Computed values

Ni2Fe2Co2Pd intermetallic (Cm), R3m order with 0% unlike pairs / EAM (force field) / energy measured from that of the Pm ordering with an unlike-pair fraction of 46%: -8.100 meV atom⁻¹
scandium gallium aluminum nitride (ScGaAl2N4) (Cm) / AM05 (remark: doubtful: it includes the strain energy of another functional's geometry) / energy measured from that of the Pm ordering with an unlike-pair fraction of 46%: -2.169 meV atom⁻¹
Al4NP2Sb (P1) / HSE (remark: doubtful: it includes the strain energy of another functional's geometry) / energy measured from that of the Pm ordering with an unlike-pair fraction of 46%: -19.89 meV atom⁻¹
ZnAl2SnN4 (Pm), Pm order with 62% unlike pairs / AM05+U (remark: doubtful: it includes the strain energy of another functional's geometry) / energy measured from that of the Pm ordering with an unlike-pair fraction of 46%: 5.142 meV atom⁻¹
HfTiZr2O2 (P1) / DFT-LDA (remark: doubtful: it includes the strain energy of another functional's geometry) / energy measured from that of the Pm ordering with an unlike-pair fraction of 46%: -1.034 meV atom⁻¹